Calculated properties

[ωB97M-V/SMD//B3LYP-D4] intermediate in the aqueous oxidation of the Si-Si bond of SiH-Si at a corner of a ten-atom cage cut from silicon and capped with H, as on a (111) face (a cluster model of silicon) by H2O2 with NH3, 3 further explicit waters, etchant at 1 mol/L, its parts already together, multistep oxidation; at this point: with the bond whole: Si-Si Wiberg bond order (bond to the leaving group) = 0.92, intrinsic atomic orbital charge on the central Si = -0.01 e, intrinsic atomic orbital charge on the leaving Si = 0.50 e
[ωB97M-V/SMD//B3LYP-D4] first transition state in the aqueous oxidation of the Si-Si bond of Si(OH)3-SiH(SiH3)2 (a cluster model of silicon) by HO2⁻, 3 further explicit waters, etchant at 1 mol/L, multistep oxidation; at this point: Si-O forms: Si-Si Wiberg bond order (bond to the leaving group) = 0.85, intrinsic atomic orbital charge on the central Si = 1.56 e, intrinsic atomic orbital charge on the leaving Si = -0.10 e, Si-O Wiberg bond order (forming bond) = 0.19
[ωB97M-V/SMD//B3LYP-D4] intermediate in the aqueous cleavage of the Si-Si bond of Si(OH)3-SiH2BH3⁻ (a cluster model of boron-doped silicon) by OH⁻, 3 further explicit waters, etchant at 1 mol/L, associative path; at this point: adduct (remark: continuum solvation is poor at so high a charge): Si-Si Wiberg bond order (bond to the leaving group) = 0.87, intrinsic atomic orbital charge on the central Si = 1.49 e, intrinsic atomic orbital charge on the leaving Si = 0.19 e
[ωB97M-V/SMD//B3LYP-D4] the second transition state in the aqueous oxidation of the Si-Si bond of SiH(SiH3)2-SiH3 (a cluster model of silicon) by H2O2, 2 further explicit waters, etchant at 1 mol/L, multistep oxidation; at this point: Si-O forms, Si-Si breaks, O-O breaks and H transfer: Si-Si Wiberg bond order (bond to the leaving group) = 0.75, intrinsic atomic orbital charge on the central Si = -0.01 e, intrinsic atomic orbital charge on the leaving Si = 0.67 e, Si-O Wiberg bond order (forming bond) = 0.14
[ωB97M-V/SMD//B3LYP-D4] second intermediate in the aqueous cleavage of the Si-Si bond of SiF2-Si on an edge of a ten-atom cage cut from silicon and capped with H, as on a (100) face (a cluster model of silicon) by NH2O⁻, 3 further explicit waters, etchant at 1 mol/L, associative path; at this point: adduct: Si-Si Wiberg bond order (bond to the leaving group) = 0.77, intrinsic atomic orbital charge on the central Si = 1.31 e, intrinsic atomic orbital charge on the leaving Si = -0.11 e
[ωB97M-V/SMD//B3LYP-D4] second intermediate in the aqueous oxidation of the Si-Si bond of SiF3-SiF3 (a cluster model of silicon) by HO2⁻, 3 further explicit waters, etchant at 1 mol/L, multistep oxidation; at this point: adduct: Si-Si Wiberg bond order (bond to the leaving group) = 0.75, intrinsic atomic orbital charge on the central Si = 1.61 e, intrinsic atomic orbital charge on the leaving Si = 1.45 e